Computed values

Q: What does DFT (r2SCAN) give for a (100) film of Mn2ZrGe2 (about 8 Å thick (on the ordered crystal's own axes), with Ni for the outermost Mn)?
A: The density of states within about 0.2 eV of the Fermi level is 0.647 states/eV per atom, the spin polarisation near the Fermi level is -12.97 % and the largest spin moment on one atom is 3.467 μB.